Computed values

With DD-PBE0, we obtain for interstitial H in amorphous In-Zn-O with an In/Zn atomic ratio of 2/1 (remark: a learned potential made the glass; not checked against measurements; some of its traps are shallow in r2SCAN, and may ionise in a larger cell) a standard deviation across sites of the energy of a hydroxyl next to two trapped electrons relative to the hydride in charge state -1 of 0.58 eV.
Calculations on a-In-Ga-Zn-O (In:Ga:Zn = 2:2:1) containing an H_i defect with HSE06 (relaxed in HSE06) (remark: a learned potential made the glass; not checked against measurements; some of its traps are shallow in r2SCAN, and may ionise in a larger cell) yield a standard deviation across sites of the energy of a hydroxyl next to two trapped electrons relative to the hydride in charge state -1 of 0.38 eV.
With HSE06, we obtain for interstitial H in amorphous In-Ga-Zn oxide (In:Ga:Zn = 2:1:3) (remark: a learned potential made the glass; not checked against measurements; some of its traps are shallow in r2SCAN, and may ionise in a larger cell) a standard deviation across sites of the energy of a hydroxyl next to two trapped electrons relative to the hydride in charge state -1 of 0.46 eV.
With r2SCAN, we obtain for interstitial H in amorphous Ga2O3 (remark: a learned potential made the glass; not checked against measurements; some of its traps are shallow in r2SCAN, and may ionise in a larger cell) a standard deviation across sites of the energy of a hydroxyl next to two trapped electrons relative to the hydride in charge state -1 of 0.45 eV.
With HISS, we obtain for a-In-Ga-Zn-O (In:Ga:Zn = 1:1:2) containing an H_i defect (remark: a learned potential made the glass; not checked against measurements; some of its traps are shallow in r2SCAN, and may ionise in a larger cell) a standard deviation across sites of the energy of a hydroxyl next to two trapped electrons relative to the hydride in charge state -1 of 0.39 eV.
With HSE06, we obtain for interstitial H in amorphous Ga-Zn-O with an Ga/Zn atomic ratio of 1/2 (remark: a learned potential made the glass; not checked against measurements; some of its traps are shallow in r2SCAN, and may ionise in a larger cell) a standard deviation across sites of the energy of a hydroxyl next to two trapped electrons relative to the hydride in charge state -1 of 0.26 eV.
With r2SCAN, we obtain for a-In-Ga-Zn-O (In:Ga:Zn = 5:1:3) containing an H_i defect (remark: a learned potential made the glass; not checked against measurements; some of its traps are shallow in r2SCAN, and may ionise in a larger cell) a standard deviation across sites of the energy of a hydroxyl next to two trapped electrons relative to the hydride in charge state -1 of 0.33 eV.
Calculations on interstitial H in amorphous Ga-Zn-O with an Ga/Zn atomic ratio of 2/1 with HSE06 (relaxed in HSE06) (remark: a learned potential made the glass; not checked against measurements; some of its traps are shallow in r2SCAN, and may ionise in a larger cell) yield a standard deviation across sites of the energy of a hydroxyl next to two trapped electrons relative to the hydride in charge state -1 of 0.40 eV.
Calculations on a-In-Ga-Zn-O (In:Ga:Zn = 4:1:1) containing an H_i defect with HSE06 (remark: a learned potential made the glass; not checked against measurements; some of its traps are shallow in r2SCAN, and may ionise in a larger cell) yield a standard deviation across sites of the energy of a hydroxyl next to two trapped electrons relative to the hydride in charge state -1 of 0.43 eV.
Calculations on H interstitial in low-density amorphous InGaZnO₄ (5.53 g/cm³) with HSE06 (relaxed in HSE06) (remark: a learned potential made the glass; not checked against measurements; some of its traps are shallow in r2SCAN, and may ionise in a larger cell) yield a standard deviation across sites of the energy of a hydroxyl next to two trapped electrons relative to the hydride in charge state -1 of 0.32 eV.
With HSE06, we obtain for a-In-Ga-Zn-O (In:Ga:Zn = 2:1:1) containing an H_i defect (remark: a learned potential made the glass; not checked against measurements; some of its traps are shallow in r2SCAN, and may ionise in a larger cell) a standard deviation across sites of the energy of a hydroxyl next to two trapped electrons relative to the hydride in charge state -1 of 0.42 eV.
Calculations on interstitial H in amorphous In-Zn oxide (In:Zn = 1:5) with DD-PBE0 (remark: a learned potential made the glass; not checked against measurements; some of its traps are shallow in r2SCAN, and may ionise in a larger cell) yield a standard deviation across sites of the energy of a hydroxyl next to two trapped electrons relative to the hydride in charge state -1 of 0.38 eV.
Calculations on interstitial H in amorphous In-Ga-O with an In/Ga atomic ratio of 2/1 with HSE06 (remark: a learned potential made the glass; not checked against measurements; some of its traps are shallow in r2SCAN, and may ionise in a larger cell) yield a standard deviation across sites of the energy of a hydroxyl next to two trapped electrons relative to the hydride in charge state -1 of 0.47 eV.
With HISS, we obtain for interstitial H in amorphous In-Zn-O with an In/Zn atomic ratio of 1/2 (remark: a learned potential made the glass; not checked against measurements; some of its traps are shallow in r2SCAN, and may ionise in a larger cell) a standard deviation across sites of the energy of a hydroxyl next to two trapped electrons relative to the hydride in charge state -1 of 0.58 eV.
Calculations on a-In-Ga-Zn-O (In:Ga:Zn = 5:1:6) containing an H_i defect with HSE06 (relaxed in HSE06) (remark: a learned potential made the glass; not checked against measurements; some of its traps are shallow in r2SCAN, and may ionise in a larger cell) yield a standard deviation across sites of the energy of a hydroxyl next to two trapped electrons relative to the hydride in charge state -1 of 0.42 eV.
Calculations on interstitial H in amorphous In-Ga-Zn oxide (In:Ga:Zn = 10:1:1) with HSE06 (remark: a learned potential made the glass; not checked against measurements; some of its traps are shallow in r2SCAN, and may ionise in a larger cell) yield a standard deviation across sites of the energy of a hydroxyl next to two trapped electrons relative to the hydride in charge state -1 of 0.36 eV.